Simulation summary

## InCr2Te4 (Fd-3m)
r2SCAN+rVV10 results
asymmetry parameter of the electric field gradient at Te: 0.00

## Mg3KCs4F12 (Im-3m)
DFT-r2SCAN results
asymmetry parameter of the electric field gradient at Mg: 0.00
magnitude of C_Q(Mg): 19.0 MHz
Mg NQR frequency ν_NQR (highest line): 5.70 MHz

## AlZnAu4Sc2 (R-3m)
DFT-r2SCAN results
asymmetry parameter of the electric field gradient at Al: 0.00
magnitude of C_Q(Al): 0.675 MHz
Al NQR frequency ν_NQR (highest line): 0.202 MHz

## Sc2MgTe4 (Fd-3m)
r2SCAN+rVV10 results
asymmetry parameter of the electric field gradient at Te: 0.00